Relaxed structures from a DFT study of a free-standing (111) film of 5 cation layers cut from polar orthorhombic (Pca21) ZrO2; polar axis c, with 4 H2O taken up on each face per 46 Å² cell

They can include metastable forms, forms that only their symmetry keeps from distorting, and reference structures, such as a clean host or a free molecule. Many lattices were held, and may come from another functional. Learned potentials proposed many of the starting structures, and made any amorphous part.

A film (16 H, 48 O and 20 Zr atoms), relaxed in r2SCAN+rVV10:
84
Lattice="7.1749 0 0 3.5716 6.3778 0 0 0 33.4" pbc="T T F"
H 3.421 5.048 7.009
H 4.651 2.331 7.542
H 2.329 3.279 7.623
H 7.931 3.236 7.665
O 3.53 4.344 7.653
H 5.914 4.965 7.749
O 5.548 2.04 7.773
O 1.544 2.681 7.831
H 6.003 2.937 7.861
H 0.758 0.525 8.033
H 8.531 5.881 8.035
O 6.619 4.415 8.108
O 1.076 0.156 8.866
O 8.771 5.897 8.967
O 3.631 2.586 9.493
Zr 3.492 4.773 9.752
Zr 1.842 1.786 10.035
O 6.992 2.527 10.038
Zr 5.286 1.45 10.084
Zr 7.162 4.655 10.16
O 3.385 0.288 10.692
O 9.027 3.865 10.693
O 5.175 4.508 10.769
O 6.52 0.021 11.074
O 1.59 1.556 12.032
O 4.77 2.036 11.986
O 7.196 4.591 12.341
Zr 3.465 0.484 12.876
Zr 5.365 3.736 12.98
O 3.388 4.489 12.957
Zr 7.137 0.273 13.08
Zr 8.84 3.44 13.084
O 6.96 2.294 13.691
O 5.398 5.843 13.66
O 5.183 0.031 13.782
O 2.952 2.075 14.116
O 5.151 3.554 15.012
O 8.306 4.04 14.962
O 7.197 0.214 15.311
Zr 7.035 2.475 15.849
O 3.383 0.115 15.912
Zr 5.228 5.438 16.044
Zr 8.946 5.736 15.972
Zr 3.561 2.294 16.115
O 5.405 1.458 16.655
O 3.346 4.304 16.68
O 1.581 2.037 16.767
O 6.518 4.079 17.095
O 4.682 6.035 17.939
O 8.739 5.564 18.015
O 3.599 2.237 18.301
Zr 1.769 1.353 18.921
O 6.952 2.114 18.897
Zr 3.428 4.501 18.869
Zr 5.219 1.079 19.069
Zr 7.124 4.288 19.077
O 8.962 3.452 19.638
O 6.901 6.298 19.6
O 5.16 4.032 19.77
O 10.074 6.097 20.13
O 4.59 1.685 20.93
O 1.593 1.184 20.957
O 7.218 4.304 21.305
Zr 3.409 0.066 21.782
Zr 8.744 2.989 21.939
Zr 5.321 3.409 21.946
O 3.257 4.082 21.912
Zr 10.578 6.337 22.143
O 6.85 2.031 22.465
O 5.29 5.47 22.479
O 8.669 6.115 22.834
O 2.711 1.546 23.198
H 3.414 2.005 23.71
H 8.491 4.834 23.827
O 4.803 3.109 23.994
O 8.542 3.847 24.003
H 1.304 0.32 24.34
H 4.276 3.851 24.317
O 0.36 0.105 24.436
H 7.86 3.504 24.625
H 7.143 0.908 24.861
H 5.895 2.725 24.913
O 6.734 2.476 25.467
H 6.503 2.591 26.391
